First-principles data

r2SCAN on HSE06 geometries gives interstitial N in wurtzite GaN (P63mc) (charge +1, spin 1, about Cs symmetry, nucleus: Ga with 4 N at 1.96 Å, 2.91 Å from the atom with the most spin) (remark: the isotropic part lacks core polarization; in a test radical the isotropic part was over 25% off the all-electron value) an isotropic ⁶⁹Ga hyperfine coupling a of -8.28 MHz and an axial ⁶⁹Ga hyperfine coupling b (A∥ = a + 2b) of 0.66 MHz.